DFT results

- underdense amorphous InGaZnO₄ of density 5.24 g/cm³, O atom (neighbours Ga at 1.85 Å (which has 4 O), Ga at 1.88 Å (4 O), In at 2.23 Å (5 O); 2.75 Å from the defect) at interstitial H (charge -1; as H on metal; nearest metals In at 1.7 Å, Ga at 2.7 Å, Zn at 3.0 Å, Zn at 3.3 Å and Ga at 3.5 Å): r2SCAN meta-GGA (remark: such values missed their lab check; a learned potential made the glass; usually not the lowest form at this charge) quadrupole coupling C_Q of ¹⁷O 5.57 MHz, field-gradient asymmetry η 0.64